Simulation summary

With RPBE-D3//r²SCAN+rVV10, we obtain for benzaldehyde adsorbed on Si(100)-(2×1), with one Cl on each dimer atom (coverage 0.85 per nm², reacted: its O on 1 Si, 1 of its C on 1 Si, inserted into a surface bond, and in the surface 1 Si-Si bond opened) (remark: not checked against measurements; other products may be lower) a reactive adsorption energy from the gas (negative if exothermic) of -0.27 eV.
Calculations on Si(OEt)4 adsorbed on dried amorphous SiO2, with strained, exposed Si and 1.4 free OH per nm² (coverage 0.69 per nm², reacted: split into SiC6H15O3 (on O) and C2H5O (on Si), 1 Si-O bond opened) with HSE06-D3//r²SCAN+rVV10 (remark: the same calculation in r2SCAN+rVV10 missed its lab check; one small patch, and a learned potential made the glass; the surface is metastable, as it has a lower form; other products may be lower) yield a reactive adsorption energy from the gas (negative if exothermic) of -2.36 eV.
With ωB97M-V//r²SCAN+rVV10, we obtain for InMe3 adsorbed on chlorinated monoclinic HfO2(-111), with 2.3 terminal Cl and 6.9 bridging Cl per nm² (coverage 0.76 per nm², reacted: split into InCH3 (unbound) and C2H6 (unbound), 2 In-C bonds opened and 1 C-C bond formed) (remark: not checked against measurements; other products may be lower) a reactive adsorption energy from the gas (negative if exothermic) of -0.69 eV.